Simulation summary

α-cristobalite SiO₂(101) surface with 4.9 single silanol groups per nm², C atom (in C8H23HfN4; bonded to 3 H and C; one of 2 alike) of the adsorbed product of the step O-Hf(NEtMe)3* + Me2NNH2 → O-Hf(NEtMe)2(NHNMe2)* + HNEtMe (earlier: Hf(NEtMe)4 binds at O-H and loses NEtMe as HNEtMe), adsorbed at an areal density of 0.61/nm² by r2SCAN+rVV10 (remark: the product may have lower forms) -> bond length C-H 1.09 Å, bond length C-C 1.53 Å, height above the adsorbate-free surface's top heavy atom 1.7 Å